InGe₂Sb in I4̄2d by r2SCAN+rVV10 -> bulk modulus 53 GPa
Ca5Ta4O15 in P-3c1, (10-16) surface by r²SCAN -> surface energy 1.06 J/m²
Li₂NiSnO₄ in P2/m by r2SCAN+U -> energy of a vacancy of O in a face 3.04 eV
LiMnZn₆ in P4/mmm by r²SCAN -> shear modulus 38 GPa, Young's modulus 97 GPa
(101̄1) Ba₂Mg₁₅Al₂ surface in R3̄m by r²SCAN -> adsorption energy of whole H2 in r2SCAN -0.07 eV
(0001) CoSn-type iron monostannide surface by r²SCAN -> surface energy 1.02 J/m²
BiRuSb₁₄Te₂₄ in Cm by r2SCAN+rVV10 -> calculated band gap 0.00 eV
CdInSbTe in Pmm2 by r2SCAN+rVV10 -> net moment 0.00 μB per atom
RbNa2Ag3P2 in R-3m, interstitial H by r2SCAN+rVV10, against HSE06's band edges -> defect's deepest level, from the nearer band edge 0.17 eV, defect's donor level, below the conduction-band bottom 0.17 eV, defect's acceptor level, above the valence-band top 0.95 eV, formation energy of interstitial H⁺ at the valence-band top 0.76 eV
Zr₃Mn₄Si₄ in Immm by r²SCAN -> energy of the cheapest swap of two unlike atoms 2.35 eV
(114) FePd₇ surface in I4/mmm by RPBE -> adsorption energy of O by RPBE 0.88 eV, adsorption energy of CO by RPBE -1.55 eV, adsorption energy of O less that of CO by RPBE 2.424 eV
Ta₂Rh₃Pd₃ in Pmmm by r²SCAN -> volume 14.8 Å³ per atom
Ag₂CdSnTe₂Se₂ in Fmm2 by HSE06 -> calculated least direct gap 0.41 eV
gallium arsenide in I4/mmm by r2SCAN+rVV10 -> net moment 0.00 μB per atom
YBi₃O₆ in R3̄ by derived from HSE06, and from the study of self-trapping (r2SCAN+rVV10, with the carrier's self-interaction removed), with any spin-orbit correction -> calculated band gap, with any spin-orbit shift, less the depth of the self-trapped electron's level 1.06 eV
(111) Nb₃Ni₃C surface in Fd3̄m by r²SCAN -> surface energy 2.26 J/m²
Ag₇AuTa₄Nb₄O₂₄ in I4mm by HSE06 -> energy of formation -1.96 eV per atom
Ba2TmInSe5 in Cmc21 by r2SCAN+rVV10 -> volume 29.4 Å³ per atom
AgCuCdSnTe₄ in I4̄ by r2SCAN+rVV10 -> shear modulus 16 GPa, Young's modulus 44 GPa
GeXe₁₅N₁₆H₁₆O₄₈F₃₂ in Cm by r2SCAN+D4 -> net moment 0.00 μB per atom
Ca₄Zr₄Ge₇BO₂₈ in P1 by r²SCAN -> density 4.28 g/cm³, energy above competing phases 53 meV/atom, cohesive energy 5.93 eV/atom
(110) Lu₂MoO₆ surface in C2/c, atoms: as cut, against: SiC by r²SCAN -> semilocal ionisation energy 9.96 eV, semilocal electron affinity 7.67 eV
(001) LaThSb₂Te₂ surface in P4/nmm by r2SCAN+rVV10 -> work function 4.79 eV
Mg6VO8 in Fm-3m by r2SCANh -> net moment 0.00 μB per atom